Calculated properties

crystal	symmetry	theory	remark	alloy formation enthalpy from the R3m parent compounds In4GaP3As2 and Al4GaP3As2 [meV/atom]
ordered Al0.2In0.6Ga0.2P0.6As0.4	Pm	MS2	doubtful: it includes the strain energy of another functional's geometry	7.454